formula  symmetry  system  functional  remark  result
ScPS₂  C2/c, monoclinic  -  r²SCAN  -  electronic DOS in a window of about ±0.2 eV centered on the Fermi energy 0.396 states/eV per atom
AlCuPdRh  F4̄3m, cubic  under biaxial strain of +3% in the (111) plane  mBEEF  -  electronic DOS in a window of about ±0.2 eV centered on the Fermi energy 0.314 states/eV per atom; Fermi velocity averaged over the Fermi surface 5.812 10⁵ m/s; E_strain 23.81 meV per atom; mean biaxial stress (tension positive) 9.920 GPa
NiB  Cmcm  +3% shear strain between [010] and [100]  HSE  -  electronic DOS in a window of about ±0.2 eV centered on the Fermi energy 0.191 states/eV per atom; Fermi velocity averaged over the Fermi surface 6.690 10⁵ m/s; E_strain 3.234 meV per atom; shearing stress (τ) 4.367 GPa
Al₃CuTi  P3m1, trigonal  -  optB88-vdW  -  electronic DOS in a window of about ±0.2 eV centered on the Fermi energy 0.596 states/eV per atom
NbTaP₂  Pmm2, orthorhombic  under biaxial strain of -1.5% in the (010) plane  HSE12s  -  electronic DOS in a window of about ±0.2 eV centered on the Fermi energy 0.077 states/eV per atom; E_strain 8.367 meV per atom; mean biaxial stress (tension positive) -5.888 GPa
InNiRhCd  F4̄3m, cubic  -  r²SCAN+rVV10  -  electronic DOS in a window of about ±0.2 eV centered on the Fermi energy 0.583 states/eV per atom; Fermi velocity averaged over the Fermi surface 4.704 10⁵ m/s
Sn₅SSe₂Te₂  R3m, rhombohedral  lattice parameters set to Ge₅SSe₂Te₂ values  LDA  -  electronic DOS in a window of about ±0.2 eV centered on the Fermi energy 0.125 states/eV per atom
HgSn₂MgS₄  P2/m, monoclinic  -  LDA  -  electronic DOS in a window of about ±0.2 eV centered on the Fermi energy 0.204 states/eV per atom
InAgSe₂  R3̄m, rhombohedral  -  PBEsol+D3(BJ)  -  electronic DOS in a window of about ±0.2 eV centered on the Fermi energy 0.355 states/eV per atom; Fermi velocity averaged over the Fermi surface 4.956 10⁵ m/s
PtTi₂S₃Se₃  P3m1, trigonal  -  optB88-vdW  -  electronic DOS in a window of about ±0.2 eV centered on the Fermi energy 0.181 states/eV per atom
CdI2-type GeTe₂  -  -  HSE  -  electronic DOS in a window of about ±0.2 eV centered on the Fermi energy 0.558 states/eV per atom; Fermi velocity averaged over the Fermi surface 10.43 10⁵ m/s
PdPtNi₂  P4/mmm, tetragonal  -  optB88-vdW  -  electronic DOS in a window of about ±0.2 eV centered on the Fermi energy 1.619 states/eV per atom; Fermi velocity averaged over the Fermi surface 2.562 10⁵ m/s; spin polarisation of the electronic states near the Fermi level -59.97 %; maximum local spin moment 0.729 μ_B
Sn₂TiSe₆  C2/m, monoclinic  under uniaxial strain of -3.6% in the [010] direction, other dimensions fixed  r²SCAN+rVV10  -  electronic DOS in a window of about ±0.2 eV centered on the Fermi energy 0.173 states/eV per atom
TiZrSi  I4/mmm, tetragonal  under biaxial strain of +1.2% in the (001) plane  WC  -  electronic DOS in a window of about ±0.2 eV centered on the Fermi energy 1.024 states/eV per atom
Ag₂InAu  P4/mmm, tetragonal  -  WC  -  electronic DOS in a window of about ±0.2 eV centered on the Fermi energy 0.272 states/eV per atom
Zn₂LaBaSi₂  P3̄m1, trigonal  under biaxial strain of +1% in the (0001) plane  r²SCAN  -  electronic DOS in a window of about ±0.2 eV centered on the Fermi energy 0.532 states/eV per atom; E_strain 2.175 meV per atom; mean biaxial stress (tension positive) 1.408 GPa
Re₄TiSc  F4̄3m, cubic  -  HSE  -  electronic DOS in a window of about ±0.2 eV centered on the Fermi energy 0.696 states/eV per atom
CuNbTiHf  P4mm, tetragonal  -  HSE  -  electronic DOS in a window of about ±0.2 eV centered on the Fermi energy 0.859 states/eV per atom; Fermi velocity averaged over the Fermi surface 4.137 10⁵ m/s
Sc3Co2Ga  P4/mmm  -3.6% uniaxial strain along [001]  r²SCAN  -  electronic DOS in a window of about ±0.2 eV centered on the Fermi energy 0.420 states/eV per atom; spin polarisation of the electronic states near the Fermi level 41.56 %; maximum local spin moment 1.313 μ_B; uniaxial stress (+ tensile, − compressive) -3.058 GPa
BaCd4La  F-43m  on the lattice of BaMg4La  BEEF-vdW  -  electronic DOS in a window of about ±0.2 eV centered on the Fermi energy 0.854 states/eV per atom
InAuLaGe₂  I4̄m2, tetragonal  lattice parameters set to LaAuAgGe₂ values  GGA-PBEsol  -  electronic DOS in a window of about ±0.2 eV centered on the Fermi energy 0.464 states/eV per atom; orientationally averaged unscreened plasma frequency 5.455 eV; Drude ħω_p (ab-plane component) 4.278 eV; Drude plasma energy ħω_p along the c axis 7.256 eV; (ρλ)_avg over directions 12.64 10⁻¹⁶ Ω m²; resistivity–mean free path product in the basal plane 20.82 10⁻¹⁶ Ω m²
Au₂CoSc₃  P4/mmm, tetragonal  -  TASK  -  electronic DOS in a window of about ±0.2 eV centered on the Fermi energy 0.504 states/eV per atom; spin polarisation of the electronic states near the Fermi level 18.11 %; maximum local spin moment 1.352 μ_B
PbBeSb₂  I4̄2d, tetragonal  -  r²SCAN+D3(BJ)  -  electronic DOS in a window of about ±0.2 eV centered on the Fermi energy 0.102 states/eV per atom
InCu₂Au₃  P6̄m2, hexagonal  lattice parameters set to Au₃Ag₂In values  GGA-PBEsol  doubtful  electronic DOS in a window of about ±0.2 eV centered on the Fermi energy 0.305 states/eV per atom
CdO  Pm-3m  -  v2-sregTM  -  electronic DOS in a window of about ±0.2 eV centered on the Fermi energy 0.316 states/eV per atom; Fermi velocity averaged over the Fermi surface 1.460 10⁵ m/s
SnSi₃  P6̄m2, hexagonal  lattice parameters set to GeSi₃ values  LDA  -  electronic DOS in a window of about ±0.2 eV centered on the Fermi energy 0.132 states/eV per atom
Nb₃Te₂  I4/mmm, tetragonal  under biaxial strain of +2% in the (001) plane  HSE06+D3(BJ)  -  electronic DOS in a window of about ±0.2 eV centered on the Fermi energy 0.426 states/eV per atom; mean biaxial stress (tension positive) 6.628 GPa
Mo₃TiCN  Imm2, orthorhombic  -  MS-B86bl  -  electronic DOS in a window of about ±0.2 eV centered on the Fermi energy 0.477 states/eV per atom
Si₃C  R3m, rhombohedral  -  HSE03  -  electronic DOS in a window of about ±0.2 eV centered on the Fermi energy 0.136 states/eV per atom
PtRuO₄  Cmmm, orthorhombic  -  LDA  -  electronic DOS in a window of about ±0.2 eV centered on the Fermi energy 0.636 states/eV per atom
Bi₃AuCo  P2₁/m, monoclinic  under biaxial strain of -1% in the (001) plane  HISS+SOC  -  electronic DOS in a window of about ±0.2 eV centered on the Fermi energy 0.299 states/eV per atom
CoIrRuNb  Pmmm, orthorhombic  -  WC  -  electronic DOS in a window of about ±0.2 eV centered on the Fermi energy 0.869 states/eV per atom; Fermi velocity averaged over the Fermi surface 4.009 10⁵ m/s